At the r2SCAN+rVV10//rev-vdW-DF2 level, NiAs-type VP (space group P63/mmc) (remark: not checked against measurements) shows a formation energy (from solid V and black phosphorus) of -0.91 eV/atom.
At the harmonic transition-state theory on RPBE//rev-vdW-DF2 level, the reaction WOCl4* + BH2* → WOCl3* + BH2Cl* on W(110) (remark: only an estimate, as no saddle converged; further bonds break past the saddle) shows a log10 of the forward rate constant in s⁻¹ (200 °C, per site at unit coverages) of 10.9, a log10 of the forward rate constant in s⁻¹ (300 °C, per site at unit coverages) of 11.2, a log10 of the forward rate constant in s⁻¹ (400 °C, per site at unit coverages) of 11.4 and a log10 of the backward rate constant in s⁻¹ (300 °C, per site at unit coverages) of 6.3.
At the PBEsol level, CaAuBi (space group F-43m) (r2SCAN structure) (remark: without dispersion, so weakly bound layers or chains may lie too far apart) shows a product ρλ of resistivity and mean free path (constant mean free path) of 65.5 ×10⁻¹⁶ Ω m².
According to transition-state theory on r2SCAN+rVV10 (no better than guessing on published processes), the initial uptake of HfCl4 after the inhibitor acetylacetone (enol) (100 Pa; a layer with a one-molecule gap in each cell wherever it stays) on clean tungsten (110) versus OH-terminated amorphous SiO2 (4.1 OH/nm²) (P_prec = 10 Pa) (remark: this method missed its lab check on sticking probabilities; first steps on ideal surfaces, not a film's selectivity; one patch of a glass that a learned potential made; the slab has a lower form; this approach missed its lab check on selectivity; uptake on W(110) may be too high) has a log10 of the uptake rate on W(110) over that on SiO2 (150 °C) of 0.0, a log10 of the uptake rate on W(110) over that on SiO2 (250 °C) of 0.0 and a log10 of the uptake rate on W(110) over that on SiO2 (350 °C) of 0.0.